Task: estimate the RPBE-D3(0) on r2SCAN+rVV10 geometries result for one HCl molecule on free-standing monolayer h-BN with a triangular 16-atom hole (ten B and six N) whose 12 rim atoms are replaced by O (side-asymmetric relaxed defect, upper side defined by convention) (remark: r2SCAN+rVV10 missed its lab check on the few such cases measured; partly strain, at r2SCAN+rVV10's lattice constant; only a gas that has settled in a well meets a barrier).
Answer: energy relative to the free gas (at the transition state for passing through) -0.209 eV